First-principles data

hydroxylated (101) face of α-cristobalite SiO2 with 4.9 OH nm⁻² present as single silanols, band of the Si-O stretch of OH bonded to Si (mixed with the motion of the slab's own bonds; the 2nd highest in wavenumber of 3 such; one mode per cell) at the reacting site after the step O-H* + Si(nPr)(OMe)3 → O-Si(nPr)(OMe)2* + MeOH, cell area 1.6 nm²; rev-vdW-DF2 (remark: such values missed their lab check in r2SCAN+rVV10; the product may have lower forms); vibrational frequency in the harmonic approximation: 925 cm⁻¹
β-silicon nitride (space group P63/m), Mg(Si)–H(i) pair, charge -1, C1 symmetry, local vibrational mode: the 3rd highest of 3 found about its light atoms, mostly of atoms other than the defect's H, in a phonon gap; HSE06 at r²SCAN's lattice (remark: its lab check passed, but had no case like this; further local modes may be missing; may lie within the host's longitudinal optical band); vibrational frequency in the harmonic approximation: 768 cm⁻¹